Computed values

- Ta-W compound TaW$_{3}$ (Immm, orthorhombic): EAM (force field) minimum optical phonon frequency ω$_{min}$ at the Γ point (imaginary modes negative) 117.4 cm^-1
- GaIn$_{3}$As$_{3}$Sb (Pmm2, orthorhombic): HSE minimum optical phonon frequency ω$_{min}$ at the Γ point (imaginary modes negative) 44.57 cm^-1